DFT results

GW (G0W0 from r2SCAN) predicts that O4 Sn1 Zr1 (space group No. 65) (start: r²SCAN) has a calculated band gap of 4.36 eV.